DFT results

When the (10-10) surface of PdNiSi (P-62m) (21.3 Å film) is calculated with DFT-PBE, the work function is 4.7 eV. We ran DFT-PBE on the (11-20) GeSiCSn surface (P3m1) (3.7 Å film) and found that its ionization potential is 4.7 eV. When a neutral aluminum vacancy defect (Vac_Al) in InAlB2P4 (R3m) (32-atom cell) is calculated with DFT-PBE, the mean density of states in a window of roughly ±0.4 eV centred on EF is 0.209 states/eV per atom. We ran DFT-PBEsol on arsenic substituting for sulfur (As_S) in sodium bismuth disulfide (R-3m) (1 in 14) (remark: doubtful: the moment doesn't fit the electron count, so bands are partly filled on this k-mesh) and found that its total spin magnetic moment of the cell is 0.621 μ_B and its largest on-site spin moment is 0.104 μ_B.